Calculated properties

MnSb [P63/mmc], (11-20) surface, 8.0 Å film / PBEsol / mean distance to the nearest neighbour 2.654 Å / distance between the film's outermost nuclei 6.196 Å / shortest distance between two atoms 2.647 Å
MnBi$_{2}$S$_{2}$Te$_{2}$ [R3m], 2D form, 1L / rev-vdW-DF2 / mean distance to the nearest neighbour 2.814 Å / height between the outermost atoms 10.29 Å / lattice constant a 4.092 Å
(001) TaNb$_{2}$CN$_{2}$ surface [Immm], t$_{film}$ = 18.9 Å / PBE / mean distance to the nearest neighbour 2.163 Å / distance between the film's outermost nuclei 17.20 Å / shortest distance between two atoms 2.074 Å
SiC [P63/mmc], (10-10) surface, 7.4 Å film / PBEsol / mean distance to the nearest neighbour 1.981 Å / distance between the film's outermost nuclei 6.363 Å / shortest distance between two atoms 1.955 Å
(010) NbIrGe surface [Pnma], t$_{film}$ = 5.9 Å / PBE / mean distance to the nearest neighbour 2.517 Å / distance between the film's outermost nuclei 4.622 Å / shortest distance between two atoms 2.410 Å
(010) beta-nickel diarsenide surface, t$_{film}$ = 11.5 Å / PBEsol / mean distance to the nearest neighbour 2.308 Å / distance between the film's outermost nuclei 10.20 Å / shortest distance between two atoms 2.276 Å
(110) platinum surface, t$_{film}$ = 6.9 Å / PBEsol / mean distance to the nearest neighbour 2.644 Å / distance between the film's outermost nuclei 5.260 Å / shortest distance between two atoms 2.630 Å
(010) TaNbAsP surface [Imm2], t$_{film}$ = 5.1 Å / PBE / mean distance to the nearest neighbour 2.520 Å / distance between the film's outermost nuclei 3.422 Å / shortest distance between two atoms 2.462 Å